At the DFT-PBEsol level, the (100) surface plane of BaSr<sub>4</sub>Ca<sub>8</sub> [C2/m, no. 12] (12.6 Å thick film) shows a density of states within about 0.2 eV of the Fermi level of 1.366 states/eV per atom.